normal Zn-O bond near the interface of a-HfO2 on a-In3GaZn2O8 (0.4 Å into the amorphous HfO2 from interface 2, total charge 0, reaction: Zn-O + H2 → Zn-H + H-O) was studied in r2SCAN + harmonic transition-state theory (remark: one path at one site in one model; the bonds that change differ from those named; only H's modes are counted; no tunnelling; not checked against measurements), where its kinetic isotope effect on the forward rate, hydrogen over deuterium (at 125 °C) equals 2.6, its kinetic isotope effect on the forward rate, hydrogen over deuterium (at 400 °C) equals 2.2, its kinetic isotope effect on the reverse rate, hydrogen over deuterium (at 125 °C) equals 3.5 and its kinetic isotope effect on the reverse rate, hydrogen over deuterium (at 400 °C) equals 2.3. normal Ga-O bond near the interface of a-HfO2 on a-InGa3Zn2O8 (2.2 Å into the amorphous InGa3Zn2O8 from interface 1, total charge 0, reaction: Ga-O + NH3 → Ga-NH2 + H-O) was studied in r2SCAN + harmonic transition-state theory (remark: one path at one site in one model; more than one step, with one saddle converged; only H's modes are counted, with one too many at the saddle; no tunnelling; not checked against measurements), where its kinetic isotope effect on the forward rate, hydrogen over deuterium (at 125 °C) equals 1.1 and its kinetic isotope effect on the forward rate, hydrogen over deuterium (at 400 °C) equals 1.0. the nitrogen dangling bond backed by two silicon atoms in the vicinity of the interface between a nitrided SiO2 film and (001)-oriented silicon (1.9 Å into the amorphous SiO2 from interface 2, total charge +1, reaction: N-H → bare N + H in a nearby bond) was studied in r2SCAN + harmonic transition-state theory (remark: one path at one site in one model; a carrier stays in the bands, so the reacting atoms have another charge; only H's modes are counted; no tunnelling; not checked against measurements), where its kinetic isotope effect on the forward rate, hydrogen over deuterium (at 125 °C) equals 5.4, its kinetic isotope effect on the forward rate, hydrogen over deuterium (at 400 °C) equals 2.8, its kinetic isotope effect on the reverse rate, hydrogen over deuterium (at 125 °C) equals 2.5 and its kinetic isotope effect on the reverse rate, hydrogen over deuterium (at 400 °C) equals 1.8. Within r2SCAN + harmonic transition-state theory, three-coordinated Si defect (2 × Si, 1 × O neighbors) near the interface of Si(001) with HfO2 (0.6 Å into the Si from interface 2, the lower (001) face of Si against HfO2, total charge +1, reaction: Si-H + H on an anion → bare Si + H2) (remark: one path at one site in one model; the reactants have a lower arrangement; only H's modes are counted, with one too many at the saddle; no tunnelling; the same calculation in HSE06 missed its lab check) is found to have a kinetic isotope effect on the forward rate, hydrogen over deuterium (at 125 °C) of 2.5 and a kinetic isotope effect on the forward rate, hydrogen over deuterium (at 400 °C) of 1.6. an O vacancy near the interface of SiO2 on the polar faces of 4H-SiC (0.4 Å into the amorphous SiO2 from interface 2, the C face, (000-1), of 4H-SiC against SiO2, total charge 0, reaction: Si-C + H2O → Si-OH + H-C) was studied in r2SCAN + harmonic transition-state theory (remark: one path at one site in one model; only H's modes are counted, with one too many at the saddle; no tunnelling; not checked against measurements), where its kinetic isotope effect on the forward rate, hydrogen over deuterium (at 125 °C) equals 0.9, its kinetic isotope effect on the forward rate, hydrogen over deuterium (at 400 °C) equals 0.9, its kinetic isotope effect on the reverse rate, hydrogen over deuterium (at 125 °C) equals 0.7 and its kinetic isotope effect on the reverse rate, hydrogen over deuterium (at 400 °C) equals 0.8. Si2N2O/Si(001) interface with a nearby nitrogen vacancy (0.2 Å into the Si from interface 1, total charge +1, reaction: the N vacancy + H2 → 2 H on its cations) was studied in r2SCAN + harmonic transition-state theory (remark: one path at one site in one model; only H's modes are counted; no tunnelling; not checked against measurements), where its kinetic isotope effect on the forward rate, hydrogen over deuterium (at 125 °C) equals 2.9, its kinetic isotope effect on the forward rate, hydrogen over deuterium (at 400 °C) equals 2.3, its kinetic isotope effect on the reverse rate, hydrogen over deuterium (at 125 °C) equals 2.2 and its kinetic isotope effect on the reverse rate, hydrogen over deuterium (at 400 °C) equals 1.7. an O vacancy near the interface of amorphous Al2O3 on one-layer MoS2 (1.5 Å into the amorphous Al2O3 from interface 1, total charge +1, reaction: H in the O vacancy → the vacancy + H on a nearby anion) was studied in r2SCAN+rVV10 + harmonic transition-state theory (remark: one path at one site in one model; only H's modes are counted; no tunnelling; not checked against measurements), where its kinetic isotope effect on the forward rate, hydrogen over deuterium (at 125 °C) equals 1.7, its kinetic isotope effect on the forward rate, hydrogen over deuterium (at 400 °C) equals 1.5, its kinetic isotope effect on the reverse rate, hydrogen over deuterium (at 125 °C) equals 4.1 and its kinetic isotope effect on the reverse rate, hydrogen over deuterium (at 400 °C) equals 2.5. Within r2SCAN + harmonic transition-state theory, defect-free O site near the all-amorphous interface of Al2O3 on InGa3Zn2O8 (1.6 Å into the amorphous InGa3Zn2O8 from interface 2, total charge +1, reaction: O-H → H on another O, sought towards the channel's middle) (remark: one path at one site in one model; only H's modes are counted; no tunnelling; not checked against measurements) is found to have a kinetic isotope effect on the forward rate, hydrogen over deuterium (at 125 °C) of 4.0 and a kinetic isotope effect on the forward rate, hydrogen over deuterium (at 400 °C) of 2.5.